Calculated properties

r2SCAN gives a (010) slab of wurtz-kesterite Li2ZnSnSe4 a surface energy of 0.29 J/m².